First-principles data

monoclinic La7Os4C9 (lanthanum osmium carbide) in C2/m, no. 12 by r2SCAN meta-GGA → density ρ 8.35 g/cm³, energy relative to competing phases -52 meV/atom, atomisation energy per atom 6.83 eV atom⁻¹, DOS at the Fermi level 0.32 per eV per atom